DFT results

When a (100) film of intermetallic TiAu (ca. 14 Å thick) is calculated with vdW-DF, the density of states within about 0.2 eV of the Fermi level is 1.155 states/eV per atom, the spin polarisation near the Fermi level is 0.06 % and the largest spin moment on one atom is 0.966 μB.
When intermetallic Nb₅Cr₄Fe (P4/mmm, #123) is calculated with DFT (PBEsol), the density of states within about 0.2 eV of the Fermi level is 0.750 states/eV per atom, the spin polarisation near the Fermi level is 2.41 % and the largest spin moment on one atom is 0.695 μB.